{"formula": "a-InGaZnO (In:Ga:Zn = 1:3:6)", "case": "Ga atom (bonded to 4 O; 3.04 Å from the defect) at an O vacancy holding one H (charge +1; as H on metal; the missing O was bonded to 1 Ga and 3 Zn; nearest metals Zn at 1.6 Å, Ga at 2.3 Å, Zn at 2.5 Å, Ga at 3.0 Å and Zn at 3.2 Å)", "xc": "DFT (r2SCAN)", "remark": "not checked against measurements; a learned potential made the glass; without the cell's charged background, about 0.2 eV higher per unit of positive charge; with the core hole its sign may differ", "initial-state ΔBE(Ga 1s) vs. the Ga mean in the defect-free film [eV]": 0.36, "initial-state Ga 1s core-level binding energy shift relative to the same atom in the defect-free structure [eV]": -0.06}
{"formula": "amorphous In-Ga oxide (In:Ga = 1:5)", "case": "Ga atom (bonded to 4 O; 2.83 Å from the defect) at interstitial H (charge -1; as a hydroxyl; nearest metals Ga at 2.6 Å, Ga at 2.7 Å, Ga at 2.8 Å, Ga at 2.9 Å and Ga at 3.0 Å)", "xc": "DFT (r2SCAN)", "remark": "not checked against measurements; a learned potential made the glass; metals trap two of the electrons, and in HSE06 such forms are almost never as stable as charge +1; includes a lasting rearrangement of the glass; without the cell's charged background, about 0.2 eV higher per unit of positive charge; with the core hole its sign may differ", "initial-state ΔBE(Ga 1s) vs. the Ga mean in the defect-free film [eV]": 0.27, "initial-state Ga 1s core-level binding energy shift relative to the same atom in the defect-free structure [eV]": 0.38}